DFT results

PBEsol gives orthorhombic ScGaAlN3 (scandium gallium aluminum nitride) (Imm2) (uniaxial strain ∥ [010]: -0.75%) a frequency of the lowest Γ-point optical mode (negative values denote imaginary frequencies) of 157.3 1/cm.
HSE06 gives tetragonal KAlTe2 (potassium aluminum telluride) (I4/mcm) a calculated density of 4.060 g/cm^3, a mean NN distance of 2.854 Å, a unit cell dimension a of 8.688 Å, a lattice parameter c of 6.965 Å and a mean Al–neighbor distance (4 nearest neighbors) of 2.645 Å.
mBJ predicts that Ba3HfTi2O9 (P-3m1) (remark: doubtful) has a hole conductivity effective mass (directional harmonic mean) of 1.396 m₀.
r²SCAN predicts that hexagonal YSi2 (applied [0001]–[1-100] shear of +3.6%) (remark: without LO-TO splitting) has a maximum zone-center phonon frequency (no LO-TO splitting) of 406 1/cm.